Calculated properties

Na2SrIrO4 in I-4m2 | r²SCAN | valence-band separation E_v1 − E_v2 within the VBM spin channel 0.41 eV
MoMn2GeN in P4/mmm | r²SCAN | average atomic basin volume of molybdenum from Bader analysis 14.5 Å3 | average atomic basin volume of manganese from Bader analysis 10.7 Å3 | average atomic basin volume of germanium from Bader analysis 18.5 Å3 | average atomic basin volume of nitrogen from Bader analysis 8.8 Å3
ScTaS4 in P2/m | r2SCAN+rVV10 | distance to the convex hull 18 meV per atom | atomization energy per atom 5.67 eV atom⁻¹ | density ρ 4.63 g/cm³ | formation energy per atom including spin-orbit coupling -1.526 eV atom⁻¹
LaCm4N5 in I4 | r²SCAN | main component V_zz of the EFG tensor at La -3.92 ×10²¹ V/m² | La quadrupolar asymmetry parameter η_Q 0.00 | magnitude of e²qQ/h at the La site 19.5 MHz | highest La NQR frequency 4.19 MHz
Zr5MnFe4 in P4/mmm | r²SCAN | d_NN(Zr–Fe) 2.72 angstrom | d_NN(Zr–Mn) 2.92 angstrom
KOH·4H2O in P2_1/c | r2SCAN+rVV10 | elastic constant C46 -2.3 GPa
NiPd3Sb2 in Cmc2_1 | r²SCAN | Ni 3d partial density of states at the Fermi level per eV per Ni atom 0.29 | Pd 4d partial density of states at the Fermi level per eV per Pd atom 0.16 | Sb 5s partial density of states at the Fermi level per eV per Sb atom 0.053 | Sb 5p partial density of states at the Fermi level per eV per Sb atom 0.28
BaAg2BiSb in P4/nmm | r2SCAN+rVV10 | average Ba Bader charge 1.32 e | average Ag Bader charge -0.25 e | average Bi Bader charge -0.22 e | average Sb Bader charge -0.61 e
Sr3As in R-3m | r2SCAN+rVV10 | volume 48 A^3/atom
RuRh5Al6 in Immm | r²SCAN | Ru 4d orbital occupancy per atom 7.7 | occupied Ru 4d band center relative to the Fermi level -2.64 eV | Rh 4d orbital occupancy per atom 8.5 | occupied Rh 4d band center relative to the Fermi level -3.32 eV | Al 3p orbital occupancy per atom 2.0 | occupied Al 3p band center relative to the Fermi level -4.54 eV
Sc5MgPt4 in P4/mmm | r²SCAN | ε_2 at 0.5 eV excluding the intraband (Drude) term 57 | ε_2 at 0.75 eV excluding the intraband (Drude) term 27 | ε_2 at 1 eV excluding the intraband (Drude) term 28 | ε_2 at 1.25 eV excluding the intraband (Drude) term 19 | ε_2 at 1.5 eV excluding the intraband (Drude) term 13 | ε_2 at 2 eV excluding the intraband (Drude) term 9.6
Ti3V2Mn3 in Immm | r²SCAN | calculated VBM–CBM gap 0.0 eV
Au5Sb in P-62m | r²SCAN | ε_2 at 3 eV excluding the intraband (Drude) term 12 | ε_2 at 5 eV excluding the intraband (Drude) term 5.3
Sc2ZrNiAg2Al3 in Amm2 | r²SCAN | heat of formation -0.5 eV atom⁻¹
BaCoTeO5 in C2/c | r2SCAN+U | main component V_zz of the EFG tensor at Ba 21.7 ×10²¹ V/m² | Ba quadrupolar asymmetry parameter η_Q 0.25 | magnitude of e²qQ/h at the Ba site 124 MHz | highest Ba NQR frequency 62.6 MHz | main component V_zz of the EFG tensor at Co 3.95 ×10²¹ V/m² | Co quadrupolar asymmetry parameter η_Q 0.09
C14H28Eu2N4O24 in P-1 | r2SCAN+rVV10 | ratio of bulk to shear moduli (K/G) 2.22 | longitudinal acoustic velocity 4.17 km s⁻¹ | transverse sound velocity 2.21 km s⁻¹ | mean sound velocity v_m 2.47 km s⁻¹ | Debye temperature 350 K | minimum lattice thermal conductivity κ_min 1.1 W/(m·K)